| Formula | System | Theory | Remark | 0 K emission peak width (FWHM) for capture of a VBM hole by the -1 charge state [eV] |
|---|---|---|---|---|
| monoclinic hafnium oxide | Nb_Hf–Vac_O pair, O site type: 4 × Hf at mean 2.20 Å, spin polarization 1 μB at q = 0 and 2 μB at q = -1 | DD-r²SCAN | the host also self-traps holes; such values missed their lab check | 0.51 |